Calculated properties

compound  functional  E_f [eV atom⁻¹]  experiment
zircon (ZrSiO₄)  LDA  -3.56  formation enthalpy -2033.4 kJ/mol, or -3.5125 eV/atom (zircon)